- W at the Σ19 (116)[1-10] symmetric tilt grain boundary in bcc Mo, one solute atom per 0.61 nm²: DFT (r2SCAN) (remark: this method missed its lab check) segregation energy from a substitutional site in bulk Mo (negative if bound) (most stable site) 0.00 eV
- Ag at the Mo/TiN coincidence phase boundary, (110) plane of Mo against the Ti-terminated (111) plane of TiN, on the highest-compression Mo site, 1 solute per 0.98 nm², 14:13 surface-cell ratio, 0.8° in-plane rotation, TiN under 0.2% and -2.7% strain: DFT (r2SCAN) (remark: not checked against measurements; an idealized interface, with no sites tried inside the TiN) segregation energy from a substitutional site in bulk Mo (negative if bound) 0.15 eV